Calculated properties

When a surface Ge atom (bonded to 3 Ge, and to N of the adsorbate; 0.6 Å below the adsorbate-free surface's top heavy atom; one of 2 alike) beside intact adsorbed SiH(NMe2)3 on unpassivated germanium (100) in the p(2×2) tilted-dimer structure (coverage 0.78 per nm²) is calculated with r²SCAN ΔSCF on r²SCAN+rVV10 geometries (remark: its lab check passed, but had no case like this; a 3p hole stands in for the 3d one), the core-level Ge 3d5/2 binding energy (from the vacuum level of the adsorbate-free surface, calibrated to one measured line) is 34.28 eV, the core-level Ge 3d5/2 binding-energy shift (relative to the substrate's own line) is 0.49 eV, the initial-state part of the Ge 3d5/2 shift (relative to the substrate's own line) is 0.39 eV and the final-state (screening) part of the Ge 3d5/2 shift (relative to the substrate's own line) is 0.10 eV.